Simulation summary

Compound	Case	Method	Remark	p contribution to the site's PAW-sphere spin magnetisation [electrons]
m-hafnium(IV) oxide	S(O)–Zr(Hf), charge +1, spin 1/2, on the O site with 3 Hf at a mean 2.08 Å, about C1 symmetry, nucleus: O with 1 Zr at 2.06 Å and 2 Hf at 2.10 to 2.15 Å, 3.0 Å from the atom with the most spin	HSE06 hybrid DFT	this charge is never the stable one	0.018